At the AM05+SOC level, TiSiC<sub>2</sub> (P6<sub>3</sub>mc) (remark: doubtful: it includes the strain energy of another functional's geometry) shows an energy of formation of -0.06 eV/atom.

According to r2SCAN meta-GGA, AlGa<sub>3</sub>In<sub>2</sub>P<sub>6</sub> (P3m1) has an energy of formation of -0.47 eV/atom.

At the SevenNet-0 (machine-learned potential) level, In3GaN4 (Cm) (Cm order with 46% unlike pairs) shows an energy of formation of -0.06 eV/atom.

According to DFT (PBEsol), ordered NbAs<sub>0.125</sub>P<sub>0.875</sub> (C2) (remark: doubtful: it includes the strain energy of another functional's geometry) has an energy of formation of -1.03 eV/atom.

At the PBE+D3(BJ) level, VLaAs<sub>2</sub>Cl<sub>2</sub> (Pm) shows an energy of formation of -0.87 eV/atom.

At the rVV10 level, RuHfSr<sub>2</sub>O<sub>6</sub> (P4/mmm) shows an energy of formation of -2.75 eV/atom.

At the DFT (PBE) level, InTlLi<sub>2</sub> (F-43m) shows an energy of formation of -0.21 eV/atom.

According to r2SCAN meta-GGA, MoW<sub>2</sub>GeSi<sub>5</sub> (Cm) has an energy of formation of -0.28 eV/atom.

According to DFT (PBE), VTi<sub>2</sub>TaSi<sub>4</sub> (Pmm2) has an energy of formation of -0.39 eV/atom.

At the PET-OMAD-S (machine-learned potential) level, W<sub>2</sub>Hf<sub>2</sub>PbS<sub>6</sub> (P4/mmm) shows an energy of formation of -0.72 eV/atom.

According to MACE-MPA-0 (machine-learned potential), Zr<sub>2</sub>BiKO<sub>6</sub> (P4/mmm) has an energy of formation of -2.62 eV/atom.

At the DFT (PBEsol) level, CdSnAsBi (R3m) (remark: doubtful: it includes the strain energy of another functional's geometry) shows an energy of formation of 0.02 eV/atom.